Calculated properties

Q: What does r2SCAN give for the (151) surface of V3Ni9Cu2 in Cmmm?
A: The surface formation energy is 2.52 J/m2.

Q: What does r2SCAN give for the (101) tetragonal ZrCoNiGaAl4 surface in I4mm?
A: The surface formation energy is 1.87 J/m2.

Task: estimate the r2SCAN result for the (010) triclinic Ag10Si4O13 surface in P-1.
Answer: surface formation energy 0.68 J/m2

Q: What does r2SCAN give for the (001) anti-Ruddlesden-Popper Sr4P2O surface in I4/mmm?
A: The surface formation energy is 0.62 J/m2.

Task: estimate the r2SCAN+rVV10 result for the (110) cubic Rb3YF6 surface in Ia-3.
Answer: surface formation energy 0.44 J/m2

Q: What does r2SCAN give for the (011) surface of Ga3BO6 in Pnma?
A: The surface formation energy is 1.43 J/m2.

Task: estimate the r2SCAN result for the (10-12) surface of YThCu6Be4 in P6/mmm.
Answer: surface formation energy 1.71 J/m2

Q: What does r2SCAN give for the (210) cubic CaRhGe3 surface in Pm-3n?
A: The surface formation energy is 1.02 J/m2.

Q: What does r2SCAN+rVV10 give for the (0001) rhombohedral Ba6Cd2As2S5 surface in R-3m?
A: The surface formation energy is 0.67 J/m2.

Task: estimate the r2SCAN+rVV10 result for the (131) orthorhombic LiMgMnIn12Al2As16 surface in Fmm2.
Answer: surface formation energy 0.87 J/m2

Task: estimate the r2SCAN result for the (001) orthorhombic LuTeBr surface in Pmmn.
Answer: surface formation energy 0.03 J/m2

Task: estimate the r2SCAN result for the (111) surface of NaLi3O2 in Ia-3.
Answer: surface formation energy 0.55 J/m2

Q: What does r2SCAN give for the (110) triclinic SnTa2TeO10 surface in P1?
A: The surface formation energy is 1.12 J/m2.

Task: estimate the r2SCAN+rVV10 result for the (011) orthorhombic Rb2AgVTe4 surface in Fddd.
Answer: surface formation energy 0.20 J/m2

Task: estimate the r2SCAN result for the (01-18) rhombohedral Ca3SnO surface in R-3m.
Answer: surface formation energy 1.07 J/m2

Task: estimate the r2SCAN+rVV10 result for the (100) orthorhombic Gd3NTe3 surface in Cmce.
Answer: surface formation energy 0.58 J/m2

Task: estimate the r2SCAN result for the (101) surface of Ir2(SO4)3 in P21/c (remark: may be polar).
Answer: surface formation energy 1.06 J/m2

Q: What does r2SCAN give for the (101) orthorhombic Pt3InSn5 surface in Imm2?
A: The surface formation energy is 0.63 J/m2.

Task: estimate the r2SCAN result for the (21-1) monoclinic Be3GePN5 surface in C2 (remark: may be polar).
Answer: surface formation energy 2.51 J/m2

Q: What does r2SCAN give for the (311) surface of TcFeAl2 in Fm-3m?
A: The surface formation energy is 2.30 J/m2.

Task: estimate the r2SCAN result for the (201) tetragonal Ag2CuTaTe4 surface in P-42m (remark: may be polar).
Answer: surface formation energy 0.48 J/m2

Q: What does r2SCAN+rVV10 give for the (001) tetragonal BaSr2RhBO2N surface in P4/nmm?
A: The surface formation energy is 0.42 J/m2.

Q: What does r2SCAN give for the (310) tetragonal W2Si surface in P4_2/mnm (remark: perhaps lowered by a distortion)?
A: The surface formation energy is 2.36 J/m2.

Q: What does r2SCAN give for the (110) tetragonal Ag8PbMg16ZnGa6S32 surface in P-42m (remark: may be polar)?
A: The surface formation energy is 0.58 J/m2.